Na3CoF6 (space group R-3) (no spin) was studied in r2SCAN+U, where its enthalpy of formation equals -2.7 eV per atom.
TiFe3N (space group P4/mmm) was studied in GGA-PBE, where its enthalpy of formation equals -0.6 eV per atom.